DFT results

We ran PBE+D3(BJ) on Cd3Na2Te4 (P-43m, #215) and found that its formation energy from the elements is -0.49 eV per atom.
When ordered W0.75Mo0.25Se2 (Pmm2, #25) (uniaxially strained by +3.6% along [010], zero transverse strain) is calculated with HSE06@PBE, the calculated smallest valence-to-conduction band gap at the same k-point is 1.546 eV.